Calculations on an ultrathin sheet of titanium vanadium oxide TiVO₄ (uniaxially strained in-plane by -0.75%, normal to a shortest lattice vector) with WC yield a work function Φ of 6.26 eV.